Computed values

m-WO$_{3}$(001), initially bare, θ(HBr) = 5.5 nm⁻², 1.08 nm² slab cell by HSE06//r2SCAN+rVV10 => shift of the vacuum level from the unmodified surface (against the potential deep in the slab) -0.17 eV
initially bare diamond(100), with symmetric dimers (2×1), after adsorbing 1.0 HF per nm², 1.01 nm² slab cell by HSE06//r2SCAN+rVV10 (remark: r2SCAN+rVV10 missed its lab check on level shifts; r2SCAN+rVV10's magnetism here may be an artefact) => shift of the vacuum level from the unmodified surface (against the potential deep in the slab) -0.04 eV
α-Al$_{2}$O$_{3}$(1-102) (initially bare) after replacement of 4.1 O/nm² with 2 Cl per O, 1.22 nm² slab cell by rev-vdW-DF2//r2SCAN+rVV10 (remark: a rebuilt layer, which a real surface needn't reach) => shift of the vacuum level from the unmodified surface (against the potential deep in the slab) 1.54 eV
initially bare Si(111), with adatoms and rest atoms (2×2), after adsorbing 2.0 HBr per nm², 1.53 nm² cell by RPBE//r2SCAN+rVV10 (remark: a rebuilt layer, which a real surface needn't reach; r2SCAN+rVV10 missed its lab check on level shifts) => shift of the vacuum level from the unmodified surface (against the potential deep in the slab) 0.25 eV
initially bare hexagonal La$_{2}$O$_{3}$(0001) after adsorption of 3.3 HCl per nm², 1.20 nm² slab cell by rev-vdW-DF2//r2SCAN+rVV10 (remark: a rebuilt layer, which a real surface needn't reach) => shift of the vacuum level from the unmodified surface (against the potential deep in the slab) 0.68 eV
fluorinated rutile GeO$_{2}$(110) surface (5.6 terminal and 5.6 bridging F per nm²) after adsorption of 1.9 HF per nm², 1.07 nm² slab cell by rev-vdW-DF2//r2SCAN+rVV10 (remark: sensitive to the slab's thickness) => shift of the vacuum level from the unmodified surface (against the potential deep in the slab) 0.27 eV
4H-SiC(0001), with one H on each top Si atom, after adsorbing 3.1 HCl per nm², 0.98 nm² cell by HSE06//r2SCAN+rVV10 (remark: a rebuilt layer, which a real surface needn't reach; on the hexagonally stacked one of this polytype's two terraces; r2SCAN+rVV10 missed its lab check on level shifts) => shift of the vacuum level from the unmodified surface (against the potential deep in the slab) 0.13 eV
α-quartz SiO2(10-10) with 7.6 vicinal silanols per nm², after adsorbing 4.6 HCl per nm², 1.31 nm² slab cell by RPBE//r2SCAN+rVV10 => shift of the vacuum level from the unmodified surface (against the potential deep in the slab) 0.35 eV